Computed values

compound & space group & system & theory & remark & result \\
\hline
Nb2Co3Cu & R-3m & - & PET-OMat-S (machine-learned potential) & - & elastic stiffness c44 77.69 GPa; ν (Hill average) 0.293; polycrystalline P-wave velocity 5.847 km/s; transverse sound velocity v$_t$ of the polycrystalline aggregate 3.164 km/s; θ$_D$ from the mean sound velocity 447.0 K \\
ordered Fr$_2$KI$_{0.5}$Cl$_{2.5}$ & P$\bar{3}$m1, no. 164 & pressure: 6 GPa & SCAN+rVV10 & - & m$_h$* (harmonic average over directions) 1.161 m₀ \\
AgCuHgGeSe4 & Aem2 & - & PET-OMat-S (machine-learned potential) & - & enthalpy of formation -0.19 eV/atom \\
BeCu$_2$GeSe$_4$ & I$\bar{4}$, no. 82 & - & DFT-HSE06 & - & computed direct gap E$_g$,dir 1.607 eV \\
Lu$_3$Pb$_7$ & Cmmm, no. 65 & - & DFT-r2SCAN & - & enthalpy of formation -0.32 eV/atom \\
CoPt$_6$In & P4/mmm, no. 123 & +1% (001) biaxial strain, out-of-plane dimension fixed & DFT-r2SCAN & not the ground state & average DOS within approximately ±0.2 eV of the Fermi level 0.789 states/eV per atom; spin polarization ratio near the Fermi energy 5.27 %; highest spin moment of any atom 2.370 μ_B; E$_{strain}$ 4.508 meV atom⁻¹; half-trace of the in-plane stress tensor (compression negative) 4.694 GPa \\
Ni$_2$AuCuIn$_8$ & P422, no. 89 & +0.75% shear deformation between [001] and [110] & DFT (LDA) & - & average DOS within approximately ±0.4 eV of the Fermi level 0.428 states/eV per atom \\
NaMgYI$_6$ & P312, no. 149 & keeping the NaMgBiI$_6$ lattice & MN15-L & - & m$_h$* (harmonic average over directions) 0.993 m₀ \\
Cs$_4$PtO$_4$ & C2/m, no. 12 & (001) biaxial strain, ε = -3% & DFT-r2SCAN & - & average DOS within approximately ±0.2 eV of the Fermi level 1.124 states/eV per atom; E$_{strain}$ 10.56 meV atom⁻¹; half-trace of the in-plane stress tensor (compression negative) -2.390 GPa \\
Co$_2$NiCu$_3$Sn$_2$ & Pm, no. 6 & +1% [001] uniaxial strain, lateral dimensions fixed & DFT-r2SCAN & - & average DOS within approximately ±0.2 eV of the Fermi level 0.540 states/eV per atom; spin polarization ratio near the Fermi energy -29.23 %; highest spin moment of any atom 1.623 μ_B \\
Mg$_5$PdIn$_2$ & I4/mmm, no. 139 & - & DFT-r2SCAN & doubtful & average DOS within approximately ±0.2 eV of the Fermi level 0.307 states/eV per atom \\
Ne & P6$_3$/mmc, no. 194 & - & r2SCAN+D3(BJ) & doubtful: two programs disagree under rVV10 & volume 17.3 Å3/atom \\
Pb$_4$Bi$_2$O & I4/mmm, no. 139 & - & MVS & - & average DOS within approximately ±0.2 eV of the Fermi level 0.163 states/eV per atom \\
SrPtAl & P213 & - & DFT-PBEsol & - & volume 24.8 Å3/atom \\
RbTlF2 & Amm2 & - & SCAN & - & computed direct gap E$_g$,dir 3.533 eV \\
RbAlBiH & P3m1, no. 156 & - & SG4 & without LO-TO splitting & maximum zone-center phonon frequency (no LO-TO splitting) 1565 1/cm \\